1. aqueous cleavage of the In-O bond of In(OH)2(H2O)-OIn(OH)2(H2O) (a cluster model of In2O3) by oxalic acid, 1 M etchant, 3 more waters treated explicitly, bond from the metal to the incoming group forms first: LC-ωPBE-D3(BJ)/SMD//B3LYP-D4 (remark: this method missed its lab check; no saddle was found, so a constrained structure stands in for it; includes the metal's uptake of water; the metal may hold too few waters; forms with a further bridge, which can be much lower, were left out) free energy of the third transition state (In-O bond breaking) with respect to the isolated reactants at 25 °C -84.2 kJ/mol
2. the aqueous cleavage of the Ge-O bond of Ge(OH)F2-OGe(OH)3 (a cluster model of GeO2) by water, 3 further explicit waters, in pure water, associative path: ωB97M-V/C-PCM//B3LYP-D4 (remark: this method missed its lab check; in ωB97M-V/SMD it lies below a neighboring minimum, so is no barrier from that side) Gibbs free energy change at 25 °C from the isolated reactants to the third transition state (transfer of hydrogen) 2.7 kJ/mol, fourth transition-state free energy with respect to infinitely separated reactants (hydrogen transfer, 25 °C) 9.0 kJ/mol
3. combined attack of H3PO4 and H3O⁺ on a Si(OSiH3)2(OH)-OSiH3 cluster representing SiO2 with Si–O bond rupture in aqueous medium, associative mechanism, 3 additional explicit waters, preformed etchant complex at 1 mol/L: ωB97M-V/SMD//B3LYP-D4 (remark: this method missed its lab check; in ωB97M-V/SMD it lies below a neighboring minimum, so is no barrier from that side) free energy of the third transition state (Si-O bond breaking) with respect to the isolated reactants at 25 °C 60.7 kJ/mol
4. the aqueous cleavage of the Si-C bond of Si(OH)3-C(SiH3)3 (a cluster model of SiC or SiCO) by HF2⁻, 3 further explicit waters, etchant at 1 mol/L, associative path: ωB97M-V/SMD//B3LYP-D4 (remark: this method missed its lab check; in ωB97M-V/SMD it lies below a neighboring minimum, so is no barrier from that side) ΔG(separated reactants → TS3) at 25 °C with 3 H transfers in TS3 57.4 kJ/mol
5. the aqueous cleavage of the Si-C bond of Si(CH2SiH3)2(OH)-CH2SiH3 (a cluster model of SiC or SiCO) by HF, 3 further explicit waters, etchant at 1 mol/L, dissociative path: ωB97M-V/SMD//B3LYP-D4 (remark: this method missed its lab check; no saddle was found, so a constrained structure stands in for it) Gibbs free energy of the third transition state (Si–F bond formation with 3 H transfers) relative to the separated reactants at 25 °C 126.3 kJ/mol
6. Ge–H bond-breaking reaction of GeH(SiH3)F–H, a cluster model for SiGe, with OH⁻(aq), plus 3 explicit H2O, etchant conc. 1 M, proceeding associatively: ωB97M-V/SMD//B3LYP-D4 (remark: this method missed its lab check; in ωB97M-V/SMD it lies below a neighboring minimum, so is no barrier from that side) Gibbs free energy change at 25 °C from the isolated reactants to the third transition state (transfer of hydrogen) 88.1 kJ/mol
7. Si–N bond cleavage by aqueous HF2⁻ in the silicon nitride cluster model Si(NH2)(OH)2-N(SiH3)2, plus 3 explicit H2O, etchant conc. 1 M, proceeding associatively: r²SCAN-D4/SMD//B3LYP-D4 (remark: this method missed its lab check; in ωB97M-V/SMD it lies below a neighboring minimum, so is no barrier from that side) Gibbs free energy change at 25 °C from the isolated reactants to the third transition state (transfer of hydrogen) 16.2 kJ/mol
8. breaking of the Si-Ge bond in a cluster model of SiGe, SiH(GeH3)F-GeH3, on reaction with F⁻ in the aqueous phase, plus 3 explicit H2O, etchant conc. 1 M, proceeding associatively: LC-ωPBE-D3(BJ)/SMD//B3LYP-D4 (remark: this method missed its lab check; no saddle was found, so a constrained structure stands in for it) free energy of the Si–O bond-forming transition state TS3 relative to the isolated reactants at 25 °C 65.2 kJ/mol
9. aqueous cleavage of the Si-O bond of SiF-O at a corner of the cage Si4O6, whose other corners bear H (a cluster model of SiO2) by water, model with 3 extra explicit waters, reacting associatively in pure water: LC-ωPBE-D3(BJ)/SMD//B3LYP-D4 (remark: this method missed its lab check; in ωB97M-V/SMD it lies below a neighboring minimum, so is no barrier from that side) ΔG‡ for Si-O cleavage with H transfer via TS3 measured from the separated reactants at 25 °C 12.7 kJ/mol
10. hydrolytic Si–N scission mediated by aqueous H3PO4 in a Si(NH2)3-NH2 cluster representing silicon nitride, plus 3 explicit H2O, etchant conc. 1 M, proceeding associatively: LC-ωPBE-D3(BJ)/SMD//B3LYP-D4 (remark: this method missed its lab check; in ωB97M-V/SMD it lies below a neighboring minimum, so is no barrier from that side) ΔG(separated reactants → TS3) at 25 °C with 2 H transfers in TS3 -29.0 kJ/mol
11. aqueous cleavage of the Si-O bond of Si(OH)-O at a corner of the prism Si6O9, on the edge between its two triangles, whose other corners bear H (a cluster model of SiO2) by acid hydrolysis with H3O⁺, plus 3 explicit H2O, etchant conc. 1 M, proceeding associatively: PBE0-D3(BJ)/SMD//B3LYP-D4 (remark: this method missed its lab check; in ωB97M-V/SMD it lies below a neighboring minimum, so is no barrier from that side; probably too high, as the hydronium must stay beside the bond) ΔG‡ for Si-O cleavage with H transfer via TS3 measured from the separated reactants at 25 °C 99.6 kJ/mol
12. the aqueous cleavage of the Ta-N bond of TaO(OH)2-NHTaO(OH)2 (a cluster model of the oxidised surface of a nitride of Ta) by H2O2 (keeping its O-O bond), 3 further explicit waters, etchant at 1 mol/L, a path on which the metal first binds the new group: LC-ωPBE-D3(BJ)/SMD//B3LYP-D4 (remark: this method missed its lab check; no saddle was found, so a constrained structure stands in for it; includes the metal's uptake of water; the metal may hold too few waters; forms with a further bridge, which can be much lower, were left out) free energy of the third transition state (Ta-N bond breaking) with respect to the isolated reactants at 25 °C -65.8 kJ/mol
13. aqueous cleavage of the Si-O bond of Si(OH)2-O in the ring Si(OH)2O(SiH2O)2 (a cluster model of strained SiO2) by HF with H3O⁺, associative mechanism, 3 additional explicit waters, preformed etchant complex at 1 mol/L: r²SCAN-D4/SMD//B3LYP-D4 (remark: this method missed its lab check; in ωB97M-V/SMD it lies below a neighboring minimum, so is no barrier from that side) free energy of the third transition state (Si-O bond breaking) with respect to the isolated reactants at 25 °C 43.1 kJ/mol
14. aqueous cleavage of the In-O bond of In(OH)2(H2O)-OZn(OH)(H2O)2 (a cluster model of an oxide of In, Ga, Zn or Sn, such as IGZO or ITO) by HF with H3O⁺, 3 additional explicit water molecules, 1 M preassociated etchant, incoming ligand binds to the metal first: ωB97M-V/SMD//B3LYP-D4 (remark: this method missed its lab check; in ωB97M-V/SMD it lies below a neighboring minimum, so is no barrier from that side; includes the metal's uptake of water; the metal may hold too few waters; forms with a further bridge, which can be much lower, were left out) free energy of the third transition state (In-O bond breaking) with respect to the isolated reactants at 25 °C -77.1 kJ/mol
15. Si–N bond cleavage by aqueous OH⁻ in the silicon nitride cluster model SiH(OH)2-NHSiH3, plus 3 explicit H2O, etchant conc. 1 M, proceeding associatively: DLPNO-CCSD(T)/CBS//B3LYP-D4 plus ωB97M-V/SMD solvation (remark: this method missed its lab check; in ωB97M-V/SMD it lies below a neighboring minimum, so is no barrier from that side) free energy of the third transition state (Si-N bond breaking) with respect to the isolated reactants at 25 °C 38.3 kJ/mol
16. acidic hydrolysis of PH(O)(OCH2CH3)-OCH2CH3 at the P-O bond by H3O⁺ in aqueous solution, plus 3 explicit H2O, etchant conc. 1 M, proceeding associatively: DLPNO-CCSD(T)/CBS//B3LYP-D4 plus ωB97M-V/SMD solvation (remark: this method missed its lab check; in ωB97M-V/SMD it lies below a neighboring minimum, so is no barrier from that side; probably too high, as the hydronium must stay beside the bond) ΔG‡ for P-O cleavage with H transfer via TS3 measured from the separated reactants at 25 °C 100.7 kJ/mol
17. Si–N bond cleavage by aqueous OH⁻ in the silicon nitride cluster model Si(NHSiH3)2(NH2)-NHSiH3, plus 3 explicit H2O, etchant conc. 1 M, proceeding associatively: ωB97M-V/SMD//B3LYP-D4 (remark: this method missed its lab check; in ωB97M-V/SMD it lies below a neighboring minimum, so is no barrier from that side) free energy of the third transition state (Si-N bond breaking) with respect to the isolated reactants at 25 °C 48.5 kJ/mol
18. Si–O bond cleavage in Si(OH)3-OSi(OH)3 (a cluster model of SiO2) by H2SO4 in aqueous solution, associative mechanism, 3 additional explicit waters, preformed etchant complex at 1 mol/L: ωB97M-V/C-PCM//B3LYP-D4 (remark: this method missed its lab check; in ωB97M-V/SMD it lies below a neighboring minimum, so is no barrier from that side) free energy of the third transition state (Si-O bond breaking) with respect to the isolated reactants at 25 °C 49.0 kJ/mol
19. aqueous cleavage of the Si-N bond of Si(NH2)2-NH in the ring Si(NH2)2NH(SiH2NH) (a cluster model of silicon nitride) by water, model with 3 extra explicit waters, reacting associatively in pure water: PBE0-D3(BJ)/SMD//B3LYP-D4 (remark: this method missed its lab check; in ωB97M-V/SMD it lies below a neighboring minimum, so is no barrier from that side) ΔG‡ for Si-N cleavage with H transfer via TS3 measured from the separated reactants at 25 °C -26.9 kJ/mol
20. Si-Si scission by F⁻(aq) (Si model cluster: Si(SiH3)2(OH)-SiH3), 1 further explicit water, etchant at 1 mol/L, associative path: LC-ωPBE-D3(BJ)/SMD//B3LYP-D4 (remark: this method missed its lab check; in ωB97M-V/SMD it lies below a neighboring minimum, so is no barrier from that side; with so few waters the separated reactants lie too high, so the etchant seems too reactive) Gibbs free energy change at 25 °C from the isolated reactants to the third transition state (transfer of hydrogen) 33.0 kJ/mol
21. the aqueous cleavage of the Si-Si bond of SiH3-SiH3 (a cluster model of silicon) by water (helped by ethylenediamine), 3 further explicit waters, etchant at 1 mol/L, associative path: r²SCAN-D4/SMD//B3LYP-D4 (remark: this method missed its lab check; in ωB97M-V/SMD it lies below a neighboring minimum, so is no barrier from that side) Gibbs free energy change at 25 °C from the isolated reactants to the third transition state (transfer of hydrogen) 39.2 kJ/mol
22. Ga–As bond cleavage in Ga(OH)2(H2O)-AsH2 (a cluster model of GaAs) by HBr in aqueous solution, 3 additional explicit water molecules, 1 M preassociated etchant, incoming ligand binds to the metal first: ωB97M-V/C-PCM//B3LYP-D4 (remark: this method missed its lab check; in ωB97M-V/SMD it lies below a neighboring minimum, so is no barrier from that side; includes the metal's uptake of water; the metal may hold too few waters) free energy of the third transition state (Ga-As bond breaking) with respect to the isolated reactants at 25 °C -14.1 kJ/mol
23. the aqueous cleavage of the Si-Si bond of Si(SiH3)F2-SiH3 (a cluster model of silicon) by F⁻ with NH4⁺, 3 further explicit waters, etchant at 1 mol/L, its parts already together, associative path: ωB97M-V/SMD//B3LYP-D4 (remark: this method missed its lab check; in ωB97M-V/SMD it lies below a neighboring minimum, so is no barrier from that side) ΔG(separated reactants → TS3) at 25 °C with 2 H transfers in TS3 37.1 kJ/mol
24. H3PO4-assisted hydrolysis of the Si–O bond in the SiO2 cluster model SiF3-OSi(OH)3 in aqueous solution, plus 3 explicit H2O, etchant conc. 1 M, proceeding associatively: ωB97M-V/SMD//B3LYP-D4 (remark: this method missed its lab check; in ωB97M-V/SMD it lies below a neighboring minimum, so is no barrier from that side) ΔG(separated reactants → TS3) at 25 °C with 2 H transfers in TS3 18.7 kJ/mol
25. Si–O bond cleavage in Si(OH)F2-OSi(OH)3 (a cluster model of SiO2) by HF in aqueous solution, plus 3 explicit H2O, etchant conc. 1 M, proceeding associatively: LC-ωPBE-D3(BJ)/SMD//B3LYP-D4 (remark: this method missed its lab check; in ωB97M-V/SMD it lies below a neighboring minimum, so is no barrier from that side) free energy of the third transition state (Si-O bond breaking) with respect to the isolated reactants at 25 °C 34.0 kJ/mol
26. the aqueous cleavage of the Si-Si bond of Si(OH)3-SiH3 (a cluster model of silicon) by water (helped by ethylenediamine), 3 further explicit waters, etchant at 1 mol/L, associative path: LC-ωPBE-D3(BJ)/SMD//B3LYP-D4 (remark: this method missed its lab check; a structure keeps a stray imaginary mode) Gibbs free energy change at 25 °C from the isolated reactants to the third transition state (transfer of hydrogen) 20.7 kJ/mol
27. aqueous SiH2(SiH3)-H + OH⁻ reaction (Si-H cleavage, Si cluster model), plus 3 explicit H2O, etchant conc. 1 M, proceeding associatively: DLPNO-CCSD(T)/CBS//B3LYP-D4 plus ωB97M-V/SMD solvation (remark: this method missed its lab check; in ωB97M-V/SMD it lies below a neighboring minimum, so is no barrier from that side) Gibbs free energy change at 25 °C from the isolated reactants to the third transition state (transfer of hydrogen) 58.3 kJ/mol
28. hydrolytic Si–N scission mediated by aqueous H2SO4 in a Si(NHSiH3)3-NH2 cluster representing silicon nitride, associative mechanism, 3 additional explicit waters, preformed etchant complex at 1 mol/L: r²SCAN-D4/SMD//B3LYP-D4 (remark: this method missed its lab check; in ωB97M-V/SMD it lies below a neighboring minimum, so is no barrier from that side) Gibbs free energy change at 25 °C from the isolated reactants to the third transition state (transfer of hydrogen) -16.7 kJ/mol
29. reaction of the silicon oxynitride model cluster SiF3-OSi(NH2)3 with HF and H3O⁺ in water to break the Si–O bond, associative mechanism, 3 additional explicit waters, preformed etchant complex at 1 mol/L: LC-ωPBE-D3(BJ)/SMD//B3LYP-D4 (remark: this method missed its lab check; in ωB97M-V/SMD it lies below a neighboring minimum, so is no barrier from that side) Gibbs free energy change at 25 °C from the isolated reactants to the third transition state (transfer of hydrogen) -52.4 kJ/mol
30. HF2⁻-induced Si–Si cleavage of Si(SiH3)(OH)2-SiH3 in water (cluster model for Si), plus 3 explicit H2O, etchant conc. 1 M, proceeding associatively: PBE0-D3(BJ)/SMD//B3LYP-D4 (remark: this method missed its lab check; in ωB97M-V/SMD it lies below a neighboring minimum, so is no barrier from that side) Gibbs free energy change at 25 °C from the isolated reactants to the third transition state (transfer of hydrogen) 33.9 kJ/mol
31. Si–O scission in SiH3-OH by HF2⁻(aq), plus 3 explicit H2O, etchant conc. 1 M, proceeding associatively: PBE0-D3(BJ)/SMD//B3LYP-D4 (remark: this method missed its lab check; no saddle was found, so a constrained structure stands in for it) free energy of the third transition state (Si-O bond breaking) with respect to the isolated reactants at 25 °C 31.3 kJ/mol
32. Si-Si scission by F⁻(aq) (Si model cluster: SiH(SiH3)(OH)-SiH3), plus 3 explicit H2O, etchant conc. 1 M, proceeding associatively: ωB97M-V/SMD//B3LYP-D4 (remark: this method missed its lab check; in ωB97M-V/SMD it lies below a neighboring minimum, so is no barrier from that side) Gibbs free energy change at 25 °C from the isolated reactants to the third transition state (transfer of hydrogen) 45.5 kJ/mol